Relaxed structures from a DFT study of interstitial Na at the threading mixed (a+c) dislocation in AlN (P63mc)

They can include metastable forms and reference structures, such as a clean host or a free molecule. Learned potentials proposed many of the starting structures, and made any amorphous part.

The defect in the dipole's cell (Al336N336Na, charge -3), relaxed in r2SCAN:
673
Lattice="18.421 -18.8895 1.8583 18.7425 18.8895 -2.6399 0 0 9.9566" pbc="T T T"
N 21.315 8.978 -1.508
N 22.91 11.645 -1.509
Al 27.476 7.226 -1.378
N 19.851 11.696 -1.381
N 16.719 11.763 -1.427
Al 25.935 9.841 -1.241
Al 13.466 10.001 -1.22
N 21.624 14.369 -1.22
Al 24.432 7.191 -1.066
N 18.589 14.424 -1.139
N 15.51 14.548 -1.102
Al 26.066 4.553 -1.041
Al 15.092 7.237 -1.025
Al 22.876 9.861 -0.973
Al 24.472 12.511 -0.981
Al 23.029 4.51 -0.852
Al 18.246 7.229 -0.888
Al 21.361 7.198 -0.904
Al 16.639 9.948 -0.936
Al 19.783 9.897 -0.868
Al 15.151 12.732 -0.862
N 20.449 17.107 -0.897
Al 16.816 4.535 -0.815
Al 19.943 4.525 -0.782
Al 21.42 12.566 -0.774
N 17.384 17.189 -0.83
Al 31.375 1.183 -0.655
Al 24.826 1.831 -0.714
Al 18.314 12.616 -0.727
Al 29.508 -0.531 -0.551
Al 34.521 1.056 -0.57
Al 18.655 1.832 -0.6
Al 21.742 1.82 -0.634
Al 20.147 15.291 -0.49
Al 17.089 15.359 -0.428
Na 30.869 -2.905 -0.194
N 31.912 4.713 -0.223
Al 18.957 18.026 -0.176
Al 9.442 0.457 -0.067
Al 33.408 3.7 -0.051
N 7.084 4.396 -0.021
Al 6.563 0.777 0.076
Al 3.511 0.868 0.105
Al 13.165 -3.68 0.246
Al 30.217 -6.153 0.278
N 8.806 7.055 0.258
Al 5.424 3.53 0.4
N 28.986 4.626 0.375
N 10.349 9.83 0.35
N 10.368 4.256 0.462
N 27.44 7.232 0.503
Al 8.615 3.431 0.597
N 11.952 7.103 0.607
N 25.9 9.867 0.644
Al 11.759 -6.381 0.732
N 8.733 -4.679 0.665
Al 7.172 6.189 0.679
N 13.509 9.947 0.7
N 7.179 -7.29 0.824
Al 30.575 3.838 0.751
N 26.056 4.535 0.841
N 24.416 7.195 0.822
N 13.664 4.416 0.942
Al 29.021 6.373 0.936
N 15.115 7.205 0.889
N 22.858 9.876 0.919
N 24.428 12.55 0.906
Al 10.247 -9.034 1.005
Al 10.28 -3.88 1.032
N 23.036 4.5 1.041
Al 10.352 6.123 1.006
N 18.262 7.215 1.016
N 21.363 7.195 0.992
N 16.664 9.935 0.972
N 19.785 9.9 1.032
N 15.175 12.71 1.044
N 32.763 -1.505 1.107
N 27.922 1.917 1.065
N 16.838 4.507 1.094
N 19.959 4.51 1.118
Al 11.919 8.984 1.12
Al 27.471 8.984 1.072
N 21.397 12.591 1.124
Al 8.746 -6.427 1.234
N 5.857 -4.589 1.208
N 31.385 1.39 1.236
N 24.84 1.812 1.185
N 18.316 12.625 1.177
N 29.573 -0.621 1.315
N 34.525 1.092 1.328
N 12.489 1.618 1.32
N 15.585 1.773 1.299
N 18.673 1.811 1.301
N 21.758 1.804 1.266
Al 25.986 6.318 1.326
Al 13.49 11.827 1.263
N 23.543 -0.901 1.449
N 26.612 -0.856 1.405
Al 27.642 3.71 1.398
Al 13.543 6.275 1.387
Al 24.411 8.966 1.396
Al 15.054 9.054 1.435
N 20.125 15.333 1.404
N 7.813 -1.978 1.522
N 17.401 -0.907 1.549
N 20.472 -0.899 1.493
Al 12.144 3.453 1.522
Al 22.925 6.295 1.549
N 17.125 15.397 1.464
N 4.765 -1.841 1.65
N 11.31 -1.333 1.637
N 14.328 -0.987 1.631
Al 24.613 3.616 1.626
Al 16.696 6.335 1.583
Al 19.827 6.318 1.632
Al 18.209 9.027 1.592
Al 21.33 8.984 1.574
Al 22.923 11.638 1.58
Al 16.682 11.749 1.634
N 22.319 -14.398 1.723
N 19.184 -3.605 1.724
N 22.247 -3.616 1.669
N 25.321 -3.603 1.672
N 28.414 -3.53 1.698
Al 32.494 -3.346 1.733
Al 15.304 3.599 1.7
Al 21.535 3.611 1.735
Al 19.839 11.683 1.698
N 18.933 18.076 1.719
N 19.213 -14.331 1.756
N 20.887 -6.32 1.838
N 23.99 -6.341 1.831
Al 7.408 -3.758 1.764
Al 34.343 -0.741 1.776
Al 31.347 -0.552 1.836
N 9.414 0.487 1.796
Al 26.451 0.966 1.818
Al 18.432 3.626 1.759
N 33.391 3.786 1.82
N 16.154 -14.265 1.926
N 24.052 -11.761 1.907
N 20.914 -11.694 1.872
N 22.508 -9.037 1.897
N 27.119 -6.321 1.928
N 16.14 -3.625 1.857
Al 20.252 0.913 1.944
Al 23.344 0.911 1.892
Al 29.531 1.272 1.872
Al 21.608 14.35 1.866
Al 18.57 14.399 1.939
Al 18.857 -17.961 2.012
N 17.823 -11.644 1.992
N 25.643 -9.072 1.982
N 19.402 -8.995 1.951
N 17.81 -6.303 1.951
Al 4.438 -3.649 2.033
N 6.572 0.815 1.966
Al 14.111 0.846 2.001
N 3.53 0.898 2.003
Al 17.172 0.91 1.973
Al 15.494 14.54 1.993
N 16.328 -8.973 2.143
N 13.138 -3.755 2.111
Al 22.049 -1.801 2.128
Al 25.137 -1.782 2.098
Al 28.238 -1.711 2.058
Al 33.026 2.005 2.076
Al 20.728 -15.298 2.244
N 14.759 -6.339 2.194
N 30.296 -6.311 2.193
Al 18.977 -1.795 2.181
Al 11.171 0.529 2.178
Al 20.416 17.081 2.18
Al 17.35 17.156 2.249
Al 17.667 -15.239 2.341
N 14.769 -11.592 2.279
Al 20.748 -4.511 2.335
Al 23.829 -4.517 2.313
Al 15.919 -1.816 2.274
Al 9.485 -1.474 2.346
Al 6.365 -1.019 2.31
N 5.446 3.563 2.307
Al 22.453 -12.629 2.422
Al 22.455 -7.228 2.444
Al 17.701 -4.503 2.439
Al 26.95 -4.474 2.365
Al 12.885 -1.967 2.402
Al 3.28 -0.923 2.392
Al 19.359 -12.582 2.469
Al 24.067 -9.952 2.513
Al 20.954 -9.912 2.498
N 13.256 -8.975 2.474
Al 19.369 -7.205 2.507
Al 25.581 -7.231 2.496
N 8.632 3.435 2.489
N 30.436 3.703 2.53
Al 17.879 -9.883 2.628
N 11.709 -6.348 2.61
Al 30.181 -4.395 2.558
N 7.192 6.2 2.586
Al 16.304 -12.539 2.674
N 11.719 -11.603 2.705
Al 27.206 -9.985 2.681
Al 16.324 -7.202 2.698
Al 28.73 -7.185 2.698
Al 14.699 -4.552 2.659
Al 8.194 1.598 2.659
Al 5.117 1.738 2.683
Al 2.039 1.803 2.708
N 10.154 -3.666 2.8
N 28.961 6.33 2.816
Al 14.831 -9.854 2.906
N 10.199 -9.006 2.886
Al 31.959 4.606 2.864
N 10.404 6.112 2.929
Al 13.286 -7.217 3.031
Al 7.084 4.364 3.044
N 11.957 8.946 3.038
N 27.424 8.957 2.955
Al 13.299 -12.474 3.091
N 8.693 -6.371 3.113
Al 11.704 -4.564 3.126
N 25.93 6.289 3.211
N 13.542 11.798 3.175
Al 11.78 -9.869 3.298
N 27.537 3.64 3.265
N 13.577 6.246 3.297
Al 8.778 7.062 3.322
N 15.086 9.034 3.347
N 24.375 8.95 3.285
N 12.132 3.451 3.416
N 22.885 6.273 3.444
Al 10.328 9.863 3.421
Al 10.262 -7.264 3.479
N 32.672 -3.175 3.501
N 24.545 3.581 3.519
Al 10.403 4.297 3.544
Al 29.128 4.561 3.51
N 16.699 6.312 3.49
N 19.808 6.299 3.533
N 18.22 9.018 3.496
N 21.317 8.978 3.471
N 22.911 11.644 3.469
N 16.728 11.753 3.547
N 7.31 -3.67 3.628
N 15.286 3.57 3.606
N 21.488 3.582 3.634
Al 27.495 7.201 3.599
N 19.852 11.697 3.598
N 34.352 -0.654 3.652
N 31.363 -0.505 3.696
N 26.381 0.927 3.721
N 29.46 1.208 3.732
N 18.4 3.598 3.663
Al 11.935 7.137 3.668
Al 25.942 9.832 3.737
Al 8.854 -4.638 3.784
N 20.205 0.88 3.844
N 23.285 0.878 3.792
Al 13.472 9.989 3.763
N 18.579 14.427 3.839
N 21.621 14.37 3.759
N 18.876 -17.929 3.915
Al 7.228 -7.277 3.922
N 4.381 -3.6 3.921
N 14.085 0.807 3.896
N 17.136 0.873 3.871
N 33.025 2.066 3.945
Al 26.08 4.546 3.937
Al 24.439 7.187 3.913
N 15.502 14.51 3.886
N 22.002 -1.833 4.028
N 25.091 -1.81 3.998
N 28.21 -1.727 3.961
Al 13.64 4.47 4.003
Al 15.094 7.232 3.955
Al 16.644 9.94 4.042
Al 22.879 9.86 4.005
Al 24.474 12.508 3.997
N 20.746 -15.27 4.146
N 18.931 -1.83 4.079
N 11.153 0.554 4.052
Al 23.033 4.509 4.126
Al 18.248 7.227 4.09
Al 21.364 7.198 4.074
Al 19.785 9.897 4.111
Al 15.162 12.693 4.118
N 20.442 17.109 4.081
N 17.673 -15.205 4.232
N 20.703 -4.537 4.232
N 23.78 -4.545 4.213
N 15.876 -1.858 4.169
Al 32.759 -1.551 4.226
N 9.431 -1.374 4.245
N 6.314 -0.963 4.211
Al 27.873 1.966 4.184
Al 16.817 4.533 4.164
Al 19.945 4.524 4.196
Al 21.422 12.566 4.205
N 17.365 17.198 4.155
N 22.46 -12.609 4.323
N 22.429 -7.242 4.345
Al 5.87 -4.611 4.307
N 17.65 -4.534 4.331
N 26.865 -4.507 4.259
N 12.866 -2.024 4.279
N 3.238 -0.873 4.29
Al 31.339 1.293 4.286
Al 21.741 1.819 4.345
Al 24.822 1.829 4.265
Al 18.316 12.615 4.251
N 19.356 -12.561 4.364
N 24.063 -9.955 4.418
N 20.939 -9.907 4.396
N 25.561 -7.258 4.406
N 19.334 -7.216 4.402
N 29.887 -4.559 4.379
Al 29.613 -0.601 4.395
Al 34.502 1.045 4.416
Al 12.491 1.692 4.39
Al 15.571 1.808 4.374
Al 18.655 1.831 4.378
N 17.853 -9.875 4.519
N 14.632 -4.59 4.541
Al 23.539 -0.885 4.528
Al 26.623 -0.841 4.48
N 8.147 1.661 4.549
Al 20.143 15.292 4.488
Al 17.382 -17.014 4.641
N 16.289 -12.509 4.559
N 27.214 -10.014 4.594
N 28.707 -7.265 4.604
N 16.274 -7.217 4.586
Al 7.757 -2.05 4.623
Al 17.39 -0.883 4.628
Al 20.461 -0.883 4.572
N 2.006 1.849 4.606
N 5.083 1.785 4.58
Al 17.081 15.364 4.555
Al 22.24 -3.603 4.746
Al 25.317 -3.59 4.743
Al 4.73 -1.871 4.728
Al 11.282 -1.21 4.733
Al 14.318 -0.942 4.708
N 31.856 4.685 4.725
Al 19.241 -14.369 4.842
Al 22.335 -14.425 4.799
N 14.787 -9.86 4.79
Al 19.179 -3.591 4.805
Al 28.448 -3.557 4.777
Al 18.948 18.027 4.799
N 13.225 -7.245 4.914
Al 20.887 -6.31 4.916
Al 23.988 -6.326 4.904
Al 16.142 -3.602 4.944
Al 9.442 0.457 4.912
Al 33.388 3.717 4.93
Al 16.202 -14.312 5.019
N 13.249 -12.491 4.961
Al 24.049 -11.765 4.977
Al 20.927 -11.706 4.952
Al 25.633 -9.057 5.049
Al 19.414 -8.995 5.033
Al 22.509 -9.032 4.972
Al 17.818 -6.295 5.036
Al 27.123 -6.289 4.993
N 11.616 -4.645 4.992
N 7.084 4.397 4.958
Al 17.854 -11.663 5.079
Al 6.562 0.777 5.055
Al 3.508 0.868 5.084
N 11.731 -9.892 5.179
Al 16.352 -8.98 5.234
Al 30.248 -6.173 5.227
Al 13.165 -3.681 5.225
N 8.807 7.059 5.236
Al 14.78 -6.324 5.29
N 10.354 9.844 5.329
Al 14.815 -11.631 5.38
N 10.203 -7.296 5.358
Al 5.423 3.53 5.378
N 10.368 4.257 5.44
N 29.041 4.555 5.37
N 27.451 7.212 5.474
Al 13.297 -8.998 5.569
N 8.733 -4.683 5.643
Al 8.615 3.432 5.575
N 11.952 7.106 5.585
N 25.905 9.859 5.621
Al 11.76 -6.386 5.711
Al 7.173 6.19 5.657
N 13.505 9.958 5.683
Al 11.782 -11.648 5.812
N 7.182 -7.296 5.803
N 26.07 4.525 5.819
N 24.422 7.19 5.8
Al 30.621 3.681 5.851
N 13.664 4.417 5.92
Al 29.033 6.325 5.899
N 15.114 7.208 5.869
N 22.86 9.874 5.897
N 24.43 12.547 5.884
Al 10.252 -9.042 5.986
Al 10.281 -3.885 6.01
N 23.039 4.498 6.019
Al 10.353 6.125 5.984
N 18.262 7.216 5.995
N 21.365 7.194 5.97
Al 27.476 8.968 6.046
N 16.664 9.938 5.951
N 19.786 9.9 6.01
N 15.171 12.711 6.027
N 32.743 -1.494 6.09
N 31.219 1.831 6.06
N 27.923 1.884 6.077
N 16.838 4.508 6.072
N 19.96 4.51 6.097
Al 11.918 8.988 6.1
N 21.398 12.59 6.102
Al 8.749 -6.432 6.213
N 5.857 -4.591 6.186
N 21.756 1.804 6.245
N 24.837 1.809 6.165
Al 13.479 11.848 6.246
N 18.315 12.624 6.156
N 29.59 -0.639 6.296
N 34.471 1.118 6.314
N 12.488 1.618 6.298
N 15.585 1.774 6.277
N 18.672 1.812 6.28
Al 25.994 6.31 6.302
N 23.537 -0.901 6.426
N 26.598 -0.859 6.379
Al 27.659 3.685 6.374
Al 13.543 6.277 6.365
Al 24.414 8.962 6.373
Al 15.052 9.059 6.413
N 20.129 15.333 6.382
N 17.137 15.402 6.442
N 17.361 -16.957 6.536
N 7.813 -1.979 6.5
N 17.4 -0.907 6.527
N 20.47 -0.899 6.471
Al 12.144 3.453 6.5
Al 22.928 6.294 6.526
N 22.242 -3.616 6.645
N 25.305 -3.605 6.643
Al 32.486 -3.365 6.56
N 4.762 -1.841 6.628
N 11.31 -1.333 6.615
N 14.328 -0.987 6.609
Al 24.618 3.614 6.603
Al 16.696 6.336 6.562
Al 19.828 6.318 6.61
Al 18.208 9.028 6.571
Al 21.331 8.983 6.552
Al 22.924 11.636 6.558
Al 16.679 11.753 6.619
N 22.317 -14.398 6.702
N 19.209 -14.332 6.736
Al 7.409 -3.76 6.742
N 19.183 -3.606 6.702
N 28.358 -3.526 6.672
Al 34.305 -0.72 6.73
Al 15.303 3.599 6.678
Al 18.432 3.627 6.737
Al 21.537 3.612 6.712
Al 19.839 11.682 6.676
N 18.95 18.08 6.695
N 20.886 -6.321 6.816
N 23.989 -6.342 6.811
N 16.139 -3.626 6.835
N 9.412 0.486 6.775
Al 26.443 0.959 6.798
Al 29.586 1.198 6.812
N 33.37 3.827 6.813
Al 21.611 14.348 6.844
N 16.147 -14.261 6.905
N 24.052 -11.761 6.885
N 20.913 -11.694 6.85
N 19.401 -8.996 6.929
N 22.508 -9.038 6.875
N 17.809 -6.304 6.93
N 27.118 -6.321 6.909
N 6.569 0.814 6.944
Al 20.251 0.913 6.922
Al 23.34 0.911 6.87
Al 18.576 14.396 6.919
Al 18.851 -17.964 6.993
N 17.82 -11.644 6.97
N 25.643 -9.073 6.959
Al 4.437 -3.65 7.011
Al 28.194 -1.708 7.02
Al 31.147 -1.3 6.995
Al 14.11 0.847 6.979
N 3.524 0.898 6.982
Al 17.172 0.91 6.951
Al 32.933 2.043 7.02
Al 15.495 14.561 6.957
N 16.324 -8.976 7.122
N 30.309 -6.276 7.129
N 13.138 -3.756 7.089
Al 22.044 -1.802 7.105
Al 25.122 -1.786 7.07
Al 20.725 -15.299 7.223
N 14.757 -6.34 7.173
Al 18.975 -1.795 7.158
Al 11.171 0.529 7.156
Al 20.427 17.08 7.158
Al 17.384 17.157 7.219
Al 17.658 -15.241 7.319
N 14.758 -11.601 7.261
Al 20.744 -4.512 7.313
Al 23.816 -4.518 7.289
Al 26.904 -4.48 7.329
Al 15.919 -1.816 7.252
Al 9.486 -1.477 7.324
Al 6.364 -1.021 7.288
N 5.444 3.562 7.284
Al 19.357 -12.582 7.447
Al 22.452 -12.629 7.4
Al 22.453 -7.229 7.422
Al 17.7 -4.504 7.417
Al 29.996 -4.368 7.419
Al 12.885 -1.967 7.38
Al 3.277 -0.924 7.37
Al 24.067 -9.953 7.491
Al 20.953 -9.913 7.477
N 13.252 -8.977 7.452
Al 19.368 -7.206 7.486
Al 25.58 -7.236 7.474
N 8.631 3.434 7.467
Al 17.878 -9.884 7.606
N 11.708 -6.349 7.588
Al 14.698 -4.553 7.637
Al 8.193 1.597 7.637
N 30.424 3.84 7.636
N 7.192 6.198 7.564
Al 16.301 -12.537 7.654
N 11.714 -11.609 7.686
Al 27.209 -9.979 7.658
Al 16.322 -7.204 7.676
Al 28.74 -7.164 7.676
Al 5.114 1.737 7.66
Al 2.03 1.803 7.685
N 10.153 -3.666 7.777
N 28.933 6.382 7.78
Al 14.825 -9.859 7.883
N 10.199 -9.009 7.865
Al 31.962 4.679 7.869
N 10.404 6.111 7.907
N 27.415 8.973 7.931
Al 13.284 -7.219 8.01
Al 7.083 4.363 8.022
N 11.956 8.947 8.017
Al 13.282 -12.508 8.058
N 8.693 -6.372 8.091
Al 11.704 -4.565 8.104
N 27.521 3.654 8.24
N 25.924 6.295 8.192
N 13.516 11.824 8.156
Al 11.778 -9.877 8.279
N 13.576 6.248 8.275
Al 8.777 7.06 8.299
N 15.082 9.042 8.324
N 24.372 8.953 8.263
N 32.71 -3.13 8.375
N 12.132 3.452 8.394
N 22.882 6.274 8.422
Al 10.325 9.857 8.399
Al 10.261 -7.268 8.458
N 24.539 3.58 8.496
Al 10.403 4.297 8.523
Al 29.066 4.642 8.477
N 16.698 6.315 8.468
N 19.805 6.3 8.511
N 18.216 9.022 8.475
N 7.311 -3.671 8.606
N 34.399 -0.632 8.612
N 15.286 3.571 8.585
N 18.399 3.599 8.641
N 21.485 3.582 8.612
Al 11.935 7.137 8.646
N 31.307 -0.648 8.737
N 26.394 0.928 8.701
N 29.512 1.235 8.71
Al 8.855 -4.639 8.762
N 17.136 0.874 8.85
N 20.205 0.881 8.823
N 23.287 0.879 8.771
N 18.859 -17.926 8.895
Al 7.23 -7.283 8.899
N 4.383 -3.602 8.899
N 28.185 -1.731 8.934
N 14.085 0.807 8.874
N 32.992 2.035 8.917
N 21.996 -1.832 9.006
N 25.076 -1.812 8.975
N 11.153 0.554 9.03
Al 13.64 4.471 8.981
N 20.741 -15.27 9.124
N 15.875 -1.857 9.147
N 18.928 -1.829 9.057
Al 27.889 1.992 9.127
N 17.664 -15.201 9.209
N 29.709 -4.625 9.242
N 20.695 -4.538 9.21
N 23.756 -4.548 9.19
N 26.785 -4.53 9.229
Al 32.893 -1.526 9.189
N 9.432 -1.375 9.223
N 6.317 -0.964 9.189
N 19.355 -12.56 9.341
N 22.459 -12.611 9.301
N 22.425 -7.244 9.323
Al 5.871 -4.613 9.284
N 17.648 -4.533 9.309
N 12.867 -2.023 9.257
N 3.244 -0.873 9.267
N 24.061 -9.959 9.396
N 20.938 -9.908 9.374
N 25.551 -7.269 9.382
N 19.333 -7.216 9.38
Al 12.491 1.693 9.368
Al 15.571 1.809 9.352
N 16.291 -12.499 9.539
N 17.854 -9.872 9.497
N 14.632 -4.588 9.519
Al 23.529 -0.883 9.508
Al 26.598 -0.839 9.468
N 8.147 1.66 9.527
Al 17.356 -17.008 9.613
N 27.212 -10.017 9.571
N 28.702 -7.272 9.584
N 16.275 -7.212 9.563
Al 7.759 -2.052 9.601
Al 17.389 -0.882 9.607
Al 20.458 -0.882 9.551
N 5.085 1.785 9.558
N 2.01 1.85 9.583
Al 22.226 -3.602 9.727
Al 25.274 -3.588 9.732
Al 4.734 -1.872 9.706
Al 11.282 -1.21 9.711
Al 14.317 -0.941 9.686
Al 19.236 -14.369 9.819
Al 22.332 -14.427 9.777
N 14.791 -9.844 9.766
Al 19.175 -3.59 9.784
Al 28.312 -3.603 9.766
N 13.252 -12.448 9.936
Al 20.927 -11.707 9.93
N 13.225 -7.239 9.892
Al 20.885 -6.31 9.894
Al 23.982 -6.328 9.881
Al 16.141 -3.6 9.922
Al 16.199 -14.301 9.997
Al 24.047 -11.768 9.956
Al 25.63 -9.064 10.029
Al 19.415 -8.994 10.011
Al 22.508 -9.033 9.951
Al 17.819 -6.292 10.014
Al 27.106 -6.307 9.971
N 11.615 -4.641 9.97
Al 17.857 -11.659 10.058
N 11.729 -9.875 10.159
Al 16.356 -8.973 10.211
N 10.201 -7.289 10.336
Al 14.781 -6.321 10.267
Al 14.821 -11.611 10.351
Al 13.298 -8.99 10.547
Al 11.771 -11.63 10.78
N 17.367 -16.949 11.509
